Calculated properties

PET-MAD-S 1.6 (machine-learned potential) predicts that LiRhSnZr (space group F$\bar{4}$3m) has an enthalpy of formation of -0.74 eV per atom.